Q: What does HSE06 give for CaAu2ThO4 (C2/m)?
A: The theoretical band gap is 3.82 eV.

Task: estimate the r2SCAN result for EuSeO3 (Pmn21).
Answer: theoretical band gap 0.74 eV

Q: What does HSE06 give for Ce<sub>3</sub>O<sub>8</sub>Th (Cmmm, orthorhombic)?
A: The theoretical band gap is 3.43 eV.

Task: estimate the DD-RSH-CAM with spin-orbit coupling result for BH<sub>6</sub>InRb<sub>2</sub> (P2<sub>1</sub>/m, monoclinic).
Answer: theoretical band gap 2.29 eV

Task: estimate the HSE06 result for half-Heusler BiNiSc.
Answer: theoretical band gap 0.27 eV

Q: What does HSE06 give for zirconium nitride fluoride (R-3m, rhombohedral)?
A: The theoretical band gap is 3.41 eV.

Q: What does r2SCAN+rVV10 give for Br<sub>5</sub>Cs<sub>4</sub>Tl (R-3m, rhombohedral)?
A: The theoretical band gap is 4.49 eV.

Task: estimate the r2SCAN result for AlCa<sub>3</sub> (Fm-3m, cubic).
Answer: theoretical band gap 0.00 eV